Simulation summary

| crystal | system | theory | remark | d_min(F_ads–Hf_surf) [angstrom] | maximum F–Hf bond distance to the substrate [angstrom] | height above the topmost non-hydrogen atom of the adsorbate-free surface [angstrom] |
|---|---|---|---|---|---|---|
| hydroxylated monoclinic HfO₂ (001) facet with 7.6 μ-OH groups per nm² | F atom (bonded to 2 Hf of the surface) of reacted NF3 (split into NO (with O from the slab, on O) and 3 × F (on Hf)), surface concentration Γ = 0.95 nm⁻² | r2SCAN+rVV10 | other products may be lower | 2.13 | 2.17 | -0.1 |